InGaZnO$_4$ (amorphous), O atom (neighbours Ga at 1.80 Å (which has 4 O), Ga at 1.88 Å (5 O), Zn at 1.92 Å (5 O)), non-defective cell, melt-quench realization 1, spectrum broadened by 1 eV, photon energies calibrated using the experimental ZnO peak; r2SCAN with half a core hole (remark: such values missed their lab check; a learned potential made the glass); photon energy at which the O K-edge absorption cross section first reaches 0.25 Mb 532.89 eV; spectral centroid E$_c$ of the oxygen K-edge absorption in the range 528 to 548 eV 539.44 eV; photon energy of the 1st of 3 absorption maxima at the oxygen K edge 534.7 eV; E$_{peak}$ (O K-edge XAS, 2nd of 3 peaks) 537.9 eV; O K-edge absorption peak energy (3rd of 3 peaks) 540.2 eV
intermediate in the aqueous oxidation of the Si-H bond of Si(OSiH3)(SiH3)(OH)-H (a cluster model of silicon with oxygen) by HO2⁻, 3 further explicit waters, etchant at 1 mol/L, multistep oxidation; at this point: adduct; B3LYP-D4/C-PCM; length of the Si–H bond to the leaving group 1.495 Å
TaP in #109, suspended (001)-oriented film, 1.71 nm in thickness,, 12-atomic-layer slab, asymmetrically terminated, topmost layer Ta; DFT-r2SCAN (remark: not checked against measurements; magnetic here, unlike the bulk, perhaps spuriously); excess energy with respect to bulk at 0 K 0.298 eV per atom; excess energy per unit nominal surface area at 0 K 2.59 J/m^2
4H-SiC, gallium replacing silicon (GaSi), 4H, hexagonal silicon site, -1 charge state, defect density 1e20 cm⁻³, electron-phonon scattering neglected; HSE06 (partly with r2SCAN force constants) + T-matrix and Boltzmann transport (remark: the same calculation in r2SCAN missed its lab check on dopants that give free carriers; the defect's scattering is probably a little low; from a small supercell, whose images affect the defect strongly); phonon thermal conductivity normal to the c-axis at room temperature 236 W m-1 K-1; lattice thermal conductivity along the c axis at room temperature 207 W m-1 K-1
one Ru atom on suspended single-layer h-BN with a 21.8° tilt GB made of 5-7 rings, B-B bonded, as-landed position, atom supplied from below; r2SCAN+rVV10; Q$_B$(Ru) 0.36 e; μ_Ru (Hirshfeld) 1.91 μ_B; net magnetic moment (spin) 2 μ_B; shortest Ru–B distance d$_{min}$ 2.33 Å; shortest Ru–N distance d$_{min}$ 2.38 Å
gas-phase ion-pair formation e⁻ + AlCl3(NCMe) → AlCl2(NCMe)⁺ + Cl⁻ + e⁻, NCMe: acetonitrile; B2GP-PLYP-D3(BJ)//ωB97X-D3(BJ) (remark: not checked against measurements); reaction threshold energy from thermochemistry at 0 K 7.44 eV
β-Si$_3$N$_4$(0001) (6.0 NH$_2$/nm², 6.0 NH/nm²), F atom (in a molecule with no bond to the surface; bonded to H; accepting an H bond from N, donating an H bond to N) of intact adsorbed HF, adsorbed at an areal density of 0.67/nm²; HSE06 ΔSCF on r2SCAN+rVV10 geometries (remark: not checked against measurements); F 1s XPS chemical shift referenced to the F atom bonded to H in the free HF molecule -5.45 eV
Be-doped wurtzite ZnO with Be on 50% of cation sites, 0 GPa, Zn$_{24}$Be$_{24}$O$_{48}$ quasirandom supercell, single configuration, one polar domain; DFT-HSE06 (remark: not checked against measurements); C$_{11}$ 263 GPa; C$_{12}$ 119 GPa; C$_{13}$ 108 GPa; C$_{33}$ 182 GPa; C$_{44}$ 71 GPa
gaseous MoCl5(NHMe)⁻, doublet, anion of: pentachloro(methylamido)molybdenum; ωB97X-D3(BJ); maximum Cl–Mo–N valence angle 170 degrees
Hf$_{0.5}$Zr$_{0.5}$O$_2$:(Al,W) in the polar Pca2₁ phase, on 6.25% and 3.12% of cation sites respectively, fully relaxed, one Zr$_{15}$Hf$_{14}$Al$_2$WO$_{64}$ special quasirandom structure (SQS), single-domain, x_1 along the long axis and x_3 along P, with P referenced to fluorite; DFT (LDA) (remark: not checked against measurements); C$_{44}$ 85 GPa; C$_{55}$ 85 GPa; C$_{66}$ 122 GPa
GaSb in #216, intrinsic stacking fault (ISF) on (111), 2% in-plane biaxial compression, periodic images 50 Å apart; HSE06 on r2SCAN geometries (remark: not checked against measurements); theoretical E$_g$ without the fault 0.901 eV
MgO in Fm-3m, interstitial Na, in the lowest form on its migration path; DFT-r2SCAN (remark: a rival form or path lies close; not checked against measurements); principal value of the isotropic elastic dipole tensor, P, for q = +1 and E$_F$ = E$_{VBM}$ (positive = expansive) 21.1 eV
Si(100)-(2×1), with one Cl on each dimer atom, etch step (*Si)2(*SiCl)SiCl → the surface without it + SiCl2(g) (SiCl2 leaving, with its neighbour's Cl; biaxially strained by -2%), 1.14 nm² cell; transition-state theory on HSE06-D3(BJ)//r2SCAN+rVV10 (remark: r2SCAN+rVV10 missed its lab check on barriers; for the first to leave a perfect terrace; the products lie above the transition state); log10 of the barrier-crossing rate constant in s⁻¹ at 25 °C -65.2; log10 of the barrier-crossing rate constant in s⁻¹ at 250 °C -30.5; log10 of the barrier-crossing rate constant in s⁻¹ at 600 °C -12.0
substitutional fluorine impurity (F_O) in an amorphous oxide of In and Ga in the atomic ratio 2:1, charge: +1, species: fluoride, F neighbors: Ga 1.97 Å, In 2.20 Å, In 2.29 Å; DFT-r2SCAN (remark: a learned potential made the glass); highest harmonic frequency from a partial Hessian of the defect atoms only 399 cm^-1; q$_{Bader}$ of that F -0.79 e
the reaction Mo(C2H4)I3* → MoI3* + C2H4* on Mo(110); RPBE//rev-vdW-DF2 (remark: the barrier may be far too high, as the path may not begin at the reactant's lowest pose; only an estimate, as no saddle converged); transition-state energy relative to the adsorbed reactant 0.53 eV
phosphosilicate glass (PSG) with P:Si = 1:8 (Si$_{32}$P$_4$O$_{74}$ model), reaction P=O + NH3 → P(NH2)-OH of one molecule with one P=O bond, at one 1.45 Å bond picked for a low transition state and for a low product, with the attacked P bonded to 4 O, and the double bond's O to 1 P; r2SCAN on r2SCAN+rVV10 geometries (remark: not checked against measurements; the glass is a bond-switching model; other bonds change too); reactant complex energy with respect to the isolated molecule and the empty glass -0.51 eV